Relaxed structures from a DFT study of the step O-H* + HfCl4 → O-HfCl3* + HCl on α-quartz SiO2(10-10) with 7.6 vicinal silanols per nm²

They can include metastable forms, forms that only their symmetry keeps from distorting, and reference structures, such as a clean host or a free molecule. Many lattices were held, and may come from another functional. Learned potentials proposed many of the starting structures, and made any amorphous part.

A slab (3 Cl, 19 H, 1 Hf, 70 O and 30 Si atoms), relaxed in r2SCAN+rVV10 with the first 50 atoms held:
123
Lattice="11.1211 0 0 0.9374 11.7659 0 0 0 21" pbc="T T F"
O 2.27 1.44 4.75
O 9.13 3.794 4.75
O 4.869 6.147 4.75
O 11.729 8.5 4.75
O 7.468 10.853 4.75
H 1.326 1.627 4.808
H 8.186 3.98 4.808
H 3.925 6.333 4.808
H 10.785 8.686 4.808
H 6.524 11.04 4.808
H 9.506 0.821 4.9
H 5.246 3.174 4.9
H 0.985 5.527 4.9
H 7.845 7.88 4.9
H 3.584 10.234 4.9
O 10.154 1.363 5.357
O 5.894 3.716 5.357
O 1.632 6.069 5.357
O 8.493 8.422 5.357
O 4.232 10.776 5.357
Si 2.844 0.477 5.916
Si 9.704 2.83 5.916
Si 5.443 5.183 5.916
Si 1.182 7.536 5.916
Si 8.042 9.89 5.916
O 4.239 1.069 6.479
O 11.099 3.422 6.479
O 6.838 5.776 6.479
O 2.577 8.129 6.479
O 9.437 10.482 6.479
O 1.736 0.404 7.084
O 8.596 2.757 7.084
O 4.335 5.11 7.084
O 11.196 7.464 7.084
O 6.935 9.817 7.084
O 6.589 1.14 7.647
O 2.328 3.493 7.647
O 9.188 5.846 7.647
O 4.928 8.199 7.647
O 11.788 10.552 7.647
Si 5.005 1.33 7.873
Si 0.744 3.684 7.873
Si 7.604 6.037 7.873
Si 3.343 8.39 7.873
Si 10.203 10.743 7.873
Si 8.002 1.723 8.175
Si 3.741 4.076 8.175
Si 10.601 6.429 8.175
Si 6.34 8.782 8.175
Si 2.079 11.135 8.175
O 9.005 0.484 8.404
O 4.748 2.839 8.401
O 0.484 5.188 8.406
O 7.344 7.543 8.397
O 3.083 9.894 8.406
O 4.432 0.278 8.95
O 2.769 7.327 8.938
O 11.287 2.636 8.97
O 7.092 4.999 9.007
O 9.672 9.694 8.974
O 0.919 0.146 9.567
O 7.795 2.509 9.573
O 3.543 4.856 9.572
O 10.41 7.211 9.572
O 6.142 9.572 9.563
Si 3.293 6.361 10.112
Si 5.795 11.042 10.138
Si 0.575 1.611 10.151
Si 7.562 3.992 10.176
Si 10.108 8.692 10.159
O 4.678 6.954 10.69
O 1.919 2.192 10.838
O 8.957 4.499 10.838
O 11.45 9.23 10.888
O 7.116 11.626 10.862
O 4.54 10.935 11.143
O 10.497 1.476 11.218
O 2.101 6.296 11.207
O 8.859 8.603 11.172
O 6.403 3.942 11.305
O 4.365 2.294 11.724
O 9.473 11.645 12.021
Si 2.814 2.513 12.121
O 11.279 4.703 12.079
O 6.965 6.979 12.057
Si 5.369 7.235 12.136
O 2.672 9.36 12.134
Si 6.967 0.15 12.239
Si 9.68 4.932 12.209
Si 5.733 2.899 12.335
Si 1.081 9.556 12.285
Si 9.963 0.546 12.447
Si 1.624 5.296 12.369
Si 8.386 7.671 12.409
Si 4.138 9.995 12.406
O 5.2 8.792 12.535
O 2.673 4.079 12.557
O 9.468 6.476 12.595
O 6.766 1.708 12.653
O 11.915 11.083 12.715
O 4.646 6.289 13.203
O 2.364 1.595 13.387
O 9.058 4.01 13.418
O 11.734 8.498 13.448
O 7.364 10.955 13.442
H 9.534 2.316 13.724
O 5.309 3.624 13.749
H 6.431 11.004 13.714
H 3.904 11.753 13.744
O 9.86 1.402 13.799
O 1.813 6.035 13.824
O 8.481 8.502 13.786
H 10.828 8.558 13.786
H 8.063 9.388 13.799
O 4.316 10.864 13.758
H 1.484 6.961 13.902
H 2.318 2.084 14.233
H 8.972 4.451 14.27
H 5.986 3.679 14.446
Hf 3.927 5.473 14.81
Cl 2.686 3.621 15.751
Cl 5.952 5.238 16.071
Cl 3.32 7.353 16.051

A slab (3 Cl, 19 H, 1 Hf, 70 O and 30 Si atoms), relaxed in rev-vdW-DF2 with the first 50 atoms held:
123
Lattice="11.1211 0 0 0.9374 11.7659 0 0 0 21" pbc="T T F"
O 2.27 1.44 4.75
O 9.13 3.794 4.75
O 4.869 6.147 4.75
O 11.729 8.5 4.75
O 7.468 10.853 4.75
H 1.326 1.627 4.808
H 8.186 3.98 4.808
H 3.925 6.333 4.808
H 10.785 8.686 4.808
H 6.524 11.04 4.808
H 9.506 0.821 4.9
H 5.246 3.174 4.9
H 0.985 5.527 4.9
H 7.845 7.88 4.9
H 3.584 10.234 4.9
O 10.154 1.363 5.357
O 5.894 3.716 5.357
O 1.632 6.069 5.357
O 8.493 8.422 5.357
O 4.232 10.776 5.357
Si 2.844 0.477 5.916
Si 9.704 2.83 5.916
Si 5.443 5.183 5.916
Si 1.182 7.536 5.916
Si 8.042 9.89 5.916
O 4.239 1.069 6.479
O 11.099 3.422 6.479
O 6.838 5.776 6.479
O 2.577 8.129 6.479
O 9.437 10.482 6.479
O 1.736 0.404 7.084
O 8.596 2.757 7.084
O 4.335 5.11 7.084
O 11.196 7.464 7.084
O 6.935 9.817 7.084
O 6.589 1.14 7.647
O 2.328 3.493 7.647
O 9.188 5.846 7.647
O 4.928 8.199 7.647
O 11.788 10.552 7.647
Si 5.005 1.33 7.873
Si 0.744 3.684 7.873
Si 7.604 6.037 7.873
Si 3.343 8.39 7.873
Si 10.203 10.743 7.873
Si 8.002 1.723 8.175
Si 3.741 4.076 8.175
Si 10.601 6.429 8.175
Si 6.34 8.782 8.175
Si 2.079 11.135 8.175
O 9.022 0.49 8.416
O 4.765 2.845 8.414
O 0.501 5.194 8.419
O 7.362 7.549 8.41
O 3.099 9.901 8.42
O 4.422 0.281 8.966
O 11.272 2.637 8.981
O 7.073 5 9.016
O 2.76 7.331 8.957
O 9.661 9.697 8.99
O 0.914 0.138 9.586
O 7.787 2.5 9.592
O 3.54 4.848 9.592
O 10.411 7.206 9.59
O 6.141 9.564 9.581
Si 3.284 6.36 10.144
Si 0.566 1.613 10.177
Si 7.547 3.991 10.199
Si 10.099 8.692 10.188
Si 5.789 11.042 10.166
O 4.68 6.949 10.738
O 1.921 2.199 10.867
O 8.952 4.502 10.867
O 11.446 9.232 10.935
O 7.12 11.623 10.903
O 2.076 6.298 11.241
O 8.831 8.603 11.198
O 4.518 10.936 11.172
O 10.478 1.486 11.252
O 6.378 3.953 11.336
O 4.367 2.257 11.792
O 11.277 4.652 12.128
O 6.972 6.937 12.136
O 9.486 11.607 12.091
Si 2.806 2.505 12.176
Si 5.367 7.226 12.2
O 2.68 9.318 12.203
Si 6.97 0.14 12.297
Si 9.674 4.923 12.256
Si 1.08 9.552 12.347
Si 5.738 2.898 12.394
Si 1.617 5.292 12.423
Si 9.973 0.552 12.507
Si 8.393 7.67 12.463
Si 4.145 9.994 12.46
O 2.693 4.085 12.618
O 9.505 6.484 12.643
O 5.238 8.802 12.589
O 6.804 1.717 12.704
O 11.959 11.1 12.773
O 4.618 6.302 13.285
O 2.325 1.588 13.45
O 9.019 4.014 13.479
O 11.712 8.506 13.531
O 7.349 10.956 13.519
H 2.963 0.008 13.8
H 9.533 2.338 13.789
O 5.317 3.626 13.821
O 8.51 8.517 13.846
O 4.335 10.881 13.815
H 6.4 11.01 13.779
O 9.872 1.417 13.868
O 1.78 6.046 13.887
H 10.788 8.575 13.856
H 8.067 9.407 13.861
H 1.43 6.98 13.951
H 2.281 2.093 14.302
H 8.939 4.477 14.333
H 6.009 3.704 14.516
Hf 3.907 5.479 14.903
Cl 2.658 3.612 15.822
Cl 5.949 5.242 16.151
Cl 3.288 7.34 16.172

A slab (3 Cl, 19 H, 1 Hf, 70 O and 30 Si atoms), relaxed in PBEsol with the first 50 atoms held:
123
Lattice="11.1211 0 0 0.9374 11.7659 0 0 0 21" pbc="T T F"
O 2.27 1.44 4.75
O 9.13 3.794 4.75
O 4.869 6.147 4.75
O 11.729 8.5 4.75
O 7.468 10.853 4.75
H 1.326 1.627 4.808
H 8.186 3.98 4.808
H 3.925 6.333 4.808
H 10.785 8.686 4.808
H 6.524 11.04 4.808
H 9.506 0.821 4.9
H 5.246 3.174 4.9
H 0.985 5.527 4.9
H 7.845 7.88 4.9
H 3.584 10.234 4.9
O 10.154 1.363 5.357
O 5.894 3.716 5.357
O 1.632 6.069 5.357
O 8.493 8.422 5.357
O 4.232 10.776 5.357
Si 2.844 0.477 5.916
Si 9.704 2.83 5.916
Si 5.443 5.183 5.916
Si 1.182 7.536 5.916
Si 8.042 9.89 5.916
O 4.239 1.069 6.479
O 11.099 3.422 6.479
O 6.838 5.776 6.479
O 2.577 8.129 6.479
O 9.437 10.482 6.479
O 1.736 0.404 7.084
O 8.596 2.757 7.084
O 4.335 5.11 7.084
O 11.196 7.464 7.084
O 6.935 9.817 7.084
O 6.589 1.14 7.647
O 2.328 3.493 7.647
O 9.188 5.846 7.647
O 4.928 8.199 7.647
O 11.788 10.552 7.647
Si 5.005 1.33 7.873
Si 0.744 3.684 7.873
Si 7.604 6.037 7.873
Si 3.343 8.39 7.873
Si 10.203 10.743 7.873
Si 8.002 1.723 8.175
Si 3.741 4.076 8.175
Si 10.601 6.429 8.175
Si 6.34 8.782 8.175
Si 2.079 11.135 8.175
O 9.015 0.488 8.41
O 4.759 2.843 8.409
O 0.495 5.192 8.411
O 7.355 7.547 8.405
O 3.091 9.897 8.414
O 4.425 0.282 8.962
O 11.286 2.642 8.99
O 7.081 5.004 9.021
O 2.781 7.334 8.967
O 9.681 9.702 9
O 0.932 0.151 9.578
O 7.793 2.507 9.585
O 3.546 4.85 9.586
O 10.425 7.211 9.584
O 6.142 9.57 9.574
Si 3.286 6.352 10.149
Si 0.536 1.603 10.186
Si 7.541 3.988 10.2
Si 10.087 8.682 10.194
Si 5.75 11.033 10.162
O 4.663 6.927 10.785
O 8.926 4.51 10.887
O 1.832 2.204 10.963
O 11.401 9.215 10.996
O 7.035 11.619 10.958
O 4.445 10.9 11.115
O 10.414 1.424 11.206
O 2.066 6.278 11.226
O 8.791 8.558 11.158
O 6.377 3.929 11.335
O 4.31 2.318 11.75
O 11.24 4.692 12.129
O 9.397 11.632 12.118
Si 2.771 2.526 12.222
O 6.927 6.977 12.206
Si 5.322 7.245 12.248
Si 6.885 0.141 12.346
Si 9.64 4.941 12.271
O 2.622 9.385 12.286
Si 5.682 2.912 12.39
Si 1.579 5.317 12.426
Si 1.018 9.566 12.406
Si 9.894 0.561 12.503
Si 8.364 7.692 12.469
Si 4.107 10.028 12.455
O 5.175 8.823 12.595
O 2.637 4.103 12.684
O 9.451 6.491 12.678
O 6.695 1.709 12.759
O 11.848 11.1 12.824
O 4.573 6.345 13.347
O 2.4 1.601 13.518
O 9.014 4.012 13.486
O 11.67 8.502 13.58
O 7.286 10.938 13.557
H 9.489 2.403 13.728
H 3.031 0.097 13.76
O 9.821 1.475 13.824
O 5.227 3.665 13.786
O 8.537 8.589 13.809
H 8.061 9.471 13.824
O 4.393 10.953 13.764
H 6.316 10.962 13.775
O 1.732 6.093 13.871
H 1.368 7.032 13.93
H 10.726 8.542 13.861
H 8.939 4.458 14.348
H 2.352 2.129 14.369
H 5.881 3.774 14.525
Hf 3.791 5.417 14.867
Cl 2.53 3.567 15.804
Cl 5.791 5.096 16.165
Cl 3.193 7.178 16.258
